[r2SCAN meta-GGA] V5RuGa2 [P-4m2, #115], iron incorporated on the vanadium sublattice (site 1 of 2), 1 out of 20: substitution energy = 0.84 eV
[HSE06 hybrid DFT] Sc2Zn2O5 [R3m, #160], lead incorporated on the scandium sublattice (5-fold site), 1 out of 8: substitution energy = 9.08 eV
[r2SCAN meta-GGA] Zr2In9 [P-3m1, #164], niobium incorporated on the zirconium sublattice, 1 out of 6: substitution energy = 1.45 eV
[r2SCAN meta-GGA] Co6Hf2ZrSi6 [Fmmm, #69], gallium incorporated on the silicon sublattice (site 2 of 2), 1 out of 18: substitution energy = 1.18 eV
[BEEF-vdW] L12 Pt3Ag, calcium incorporated on the silver sublattice, 1 out of 8 (remark: doubtful: it includes the strain energy of another functional's geometry): substitution energy = -2.24 eV
[DFT (PBEsol)] AgCu6 [I4/mmm, #139], indium incorporated on the silver sublattice, 1 out of 5: substitution energy = -0.14 eV
[optB86b-vdW] Na2AcBiSe4 [P2/m], Hf substituting for Ac, 1 in 4 (remark: doubtful: it includes the strain energy of another functional's geometry): substitution energy = 2.18 eV
[HSE06 hybrid DFT] chalcopyrite silver gallium disulfide [I-42d, #122], mercury incorporated on the silver sublattice, 1 out of 8 (remark: doubtful: it includes the strain energy of another functional's geometry): substitution energy = 1.60 eV
[HSE06 hybrid DFT] HfPd12In3 [P4/mmm, #123], silver incorporated on the palladium sublattice (site 2 of 5), 1 out of 24 (remark: doubtful: it includes the strain energy of another functional's geometry): substitution energy = 0.31 eV
[r2SCAN meta-GGA] FePdAl2 [P4/mmm, #123], zinc incorporated on the aluminum sublattice, 1 out of 16: substitution energy = 1.14 eV
[SevenNet-l3i5 (machine-learned potential)] Ta2MoMn [P4/mmm, #123], zirconium incorporated on the tantalum sublattice, 1 out of 16: substitution energy = 0.54 eV
[DFT (PBEsol)] teepleite (Na2H4BO4Cl), bromine incorporated on the chlorine sublattice, 1 out of 4: substitution energy = 0.47 eV
[r2SCAN meta-GGA] MgCdS2 [P3m1], Mn substituting for Cd (site 2 of 3), 1 in 9: substitution energy = -0.63 eV
[HSE06 hybrid DFT] YVO3 [Pnma], Br substituting for O (4-fold site), 1 in 24 (remark: doubtful: it includes the strain energy of another functional's geometry): substitution energy = 6.49 eV
[DFT (PBEsol)] pyrite-type platinum dinitride, tellurium incorporated on the platinum sublattice, 1 out of 8: substitution energy = 3.81 eV
[DFT (PBEsol)] TiTaAlC [P-6m2], V substituting for Ti, 1 in 8: substitution energy = 0.65 eV